Li₆Eu₅Sn₉ (space group Cmcm, No. 63) was studied in r²SCAN, where its avg. Bader charge (Li) equals 0.85 e, its avg. Bader charge (Eu) equals 1.25 e and its avg. Bader charge (Sn) equals -1.26 e.
Within r2SCAN+rVV10, Cs2Sb2Se5 (space group P-1) is found to have an avg. Bader charge (Cs) of 0.80 e, an avg. Bader charge (Sb) of 0.90 e and an avg. Bader charge (Se) of -0.68 e.
Within r²SCAN, Ta₅Nb₆Sb (space group Immm, No. 71) is found to have an avg. Bader charge (Ta) of -0.03 e, an avg. Bader charge (Nb) of 0.20 e and an avg. Bader charge (Sb) of -1.01 e.
Within r²SCAN, Sc₆Pd₅Ga (space group Cmmm, No. 65) is found to have an avg. Bader charge (Sc) of 1.58 e, an avg. Bader charge (Pd) of -1.65 e and an avg. Bader charge (Ga) of -1.23 e.
Within r²SCAN, Tb₂Ru₃Si₅ (space group Ibam, No. 72) is found to have an avg. Bader charge (Tb) of 1.61 e, an avg. Bader charge (Ru) of -1.14 e and an avg. Bader charge (Si) of 0.04 e.
C₂₈H₂₂CuF₁₂N₈OP₂ (space group C2, No. 5) was studied in r2SCAN+rVV10, where its avg. Bader charge (Cu) equals 1.15 e, its avg. Bader charge (C) equals 0.24 e, its avg. Bader charge (P) equals 4.00 e, its avg. Bader charge (O) equals -1.23 e, its avg. Bader charge (N) equals -0.99 e and its avg. Bader charge (H) equals 0.15 e.
Within r2SCAN+U, Na2Mn2PdO6 (space group C2/m) is found to have an avg. Bader charge (Na) of 0.88 e, an avg. Bader charge (Mn) of 1.80 e, an avg. Bader charge (Pd) of 1.44 e and an avg. Bader charge (O) of -1.13 e.
In₅As₃Se₃ (space group Pmm2, No. 25) was studied in r2SCAN+rVV10, where its avg. Bader charge (In) equals 0.95 e, its avg. Bader charge (As) equals -0.84 e and its avg. Bader charge (Se) equals -0.75 e.